r2SCAN+D3(BJ) run on CuTiGe in I4/mmm, Ga substituting for Ge, 1 in 18 finished: ΔE_sub = 0.53 eV
DFT (r2SCAN) run on half-Heusler LiZnAs, neutral interstitial As, 48-atom cell finished: total spin moment per cell = 1 Bohr magnetons, maximum local spin moment = 0.184 Bohr magnetons
EAM (force field) run on monoclinic Ni3AgCu2Al8 in Pm, monoclinic (remark: doubtful: it relaxed to a cell whose proportions differ from the given one's by over 8%) finished: bulk modulus B0 = 100 GPa
WC run on hexagonal RuCoNi2 in P-6m2, hexagonal, (11-20) surface, 5.1 Å film finished: magnetic moment per atom = 0.85 μ_B/atom
DFT (r2SCAN) run on tetragonal AgCd2AlSe4 in I-42m, tetragonal, (1 0 0) surface, 12.0 Å film finished: electron affinity (EA) = 4.84 eV
SOGGA run on YbCuAs2 in P4/nmm, Sn substituting for As (8-fold site), 1 in 16 finished: DOS within ~0.4 eV of EF = 0.225 states/eV per atom
PET-OMat-S (machine-learned potential) run on rhombohedral Rh2ZnSn4 in R-3m, rhombohedral finished: E_f = -0.34 eV atom⁻¹
mBEEF run on monoclinic MgZn4Se4Te in Cm, monoclinic (remark: doubtful) finished: hole effective mass (harmonic mean over directions) = 0.376 mₑ
DFT (r2SCAN) run on monoclinic BaCuCoF6 in C2, monoclinic (remark: doubtful: it includes the strain energy of another functional's geometry) finished: E_f = -2.75 eV atom⁻¹
DFT (r2SCAN) run on monoclinic Ga5As2Sb3 in Cm, monoclinic, neutral Ga vacancy (site 3 of 5), 30-atom cell, from the pure elements (remark: doubtful) finished: E_form = 2.86 eV
DFT (r2SCAN) run on Y2SnS in I41/amd finished: mean atomic volume = 26.0 Å³/atom
DFT-PBEsol run on tetragonal ErCo2Ge2 in I4/mmm, tetragonal finished: DOS within ~0.2 eV of EF = 1.362 states/eV per atom, spin polarisation in the vicinity of the Fermi level = -61.54 %, maximum local spin moment = 2.545 Bohr magnetons